First-principles data

r²SCAN gives the (100) surface of orthorhombic BaZnO₂ [#62] (film thickness 6.0 Å) an E_vac − E_CBM of 1.35 eV.

r²SCAN predicts that the (010) surface of InGaAl3Sb5 [Cm] (4.4 Å film) has an E_vac − E_CBM of 3.65 eV.

LDA+U predicts that the (010) surface of monoclinic LiMnF₄ [#14] (film thickness 4.6 Å) has an E_vac − E_CBM of 5.56 eV.

LDA gives the (11-20) surface of BeZn4S3Te2 [R3m] (7.9 Å film) an E_vac − E_CBM of 3.79 eV.

r²SCAN gives the (010) surface of monoclinic Tl₅BiSe₄ [#12] (film thickness 4.3 Å) an E_vac − E_CBM of 2.70 eV.

HSE gives the (11-20) surface of CdGa4Sb4S [R3m] (4.3 Å film) an E_vac − E_CBM of 3.53 eV.

GGA-PBEsol gives a 2D form of Ga₂Te₅ an E_vac − E_CBM of 4.00 eV.

When ZnSe (cubic, F-43m) is measured, the electron affinity is 4.09 eV. HSE predicts that the (001) surface of tetragonal ZnSe [#136] (film thickness 12.0 Å) has an E_vac − E_CBM of 3.42 eV.

N12 predicts that the (100) surface of orthorhombic Cd₂HgS₃ [#36] (film thickness 18.6 Å) has an E_vac − E_CBM of 4.45 eV.

r²SCAN predicts that the (100) surface of monoclinic Cd₄HgO₅ [#12] (film thickness 14.4 Å) has an E_vac − E_CBM of 4.71 eV.

GGA-PBEsol predicts that the (112̄0) surface of rhombohedral CsLaSTe [#160] (film thickness 8.9 Å) has an E_vac − E_CBM of 2.18 eV.

HSE12s gives the (001) surface of SrSeO4 [P21/c] (10.4 Å film) an E_vac − E_CBM of 2.76 eV.

HSEsol predicts that the (110) surface of tetragonal K₅AuI₄ [#139] (film thickness 13.9 Å) has an E_vac − E_CBM of 1.90 eV.

GGA-PBEsol gives the (010) surface of orthorhombic TlGeI₃ [#62] (film thickness 8.6 Å) an E_vac − E_CBM of 3.44 eV.

HSE12 predicts that the (11-20) surface of InAl2BAs4 [R3m] (3.9 Å film) has an E_vac − E_CBM of 3.40 eV.

HISS+SOC predicts that a 2D form of trigonal Li₂PdI₆ [#162] (1-layer) has an E_vac − E_CBM of 5.17 eV.

r2SCAN+rVV10 gives a 2D form of monoclinic Pd₂SeS₃ [#7] (2 monolayers) an E_vac − E_CBM of 4.72 eV.

HSE predicts that the (010) surface of Pb3SSe2 [C2/c] (19.2 Å film) has an E_vac − E_CBM of 3.97 eV.

GGA-PBEsol gives the (100) surface of tetragonal Y₂MnAsO₈ [#119] (film thickness 3.5 Å) an E_vac − E_CBM of 4.65 eV.

HSE12 predicts that the (010) surface of monoclinic Ta₂Se₃ [#11] (film thickness 10.1 Å) has an E_vac − E_CBM of 4.22 eV.

PBEsol+D3 predicts that a 2D form of monoclinic In₄S₃Se₃ [#6] (2 monolayers) (remark: doubtful) has an E_vac − E_CBM of 4.56 eV.

HISS gives the (100) surface of SrAu2SiSe4 [I222] (6.6 Å film) an E_vac − E_CBM of 3.00 eV.

PBEsol+U gives the (0001) surface of hexagonal AmCl₃ [#176] (film thickness 4.1 Å) an E_vac − E_CBM of 5.32 eV.

HSEsol predicts that S_I (next to 2 Ca and 1 Sr) in a sheet of Sr₂CaI₆ (substituted fraction x = 1/18) has an E_vac − E_CBM of 5.16 eV.

TASK gives the (001) surface of tetragonal CdAs₂ [#92] (film thickness 15.4 Å) an E_vac − E_CBM of 2.74 eV.

GGA-PBEsol gives Va_H⁰ in a sheet of VSe₂H (supercell of 48 atoms) an E_vac − E_CBM of 5.19 eV.

GGA-PBEsol predicts that the (11-20) surface of InSbTe2 [R3m] (8.6 Å film) has an E_vac − E_CBM of 3.97 eV.

mTASK gives a 2D form of monoclinic TaOI₂ [#12] (1-layer) an E_vac − E_CBM of 3.56 eV.

MS-B86bl predicts that the (100) surface of Ruddlesden-Popper Sr₂TiO₄ [#139] (film thickness 5.8 Å) has an E_vac − E_CBM of 1.57 eV.

r2SCAN+rVV10 predicts that the (112̄0) surface of beta-NaN₃ (film thickness 10.9 Å) has an E_vac − E_CBM of 1.01 eV.

r²SCAN gives the (001) surface of orthorhombic Rb₂CdO₂ [#60] (film thickness 9.4 Å) an E_vac − E_CBM of 1.62 eV.

r2SCAN+D3(BJ)-ATM+SOC gives the (100) surface of CsGaP [Immm] (7.7 Å film) an E_vac − E_CBM of 2.82 eV.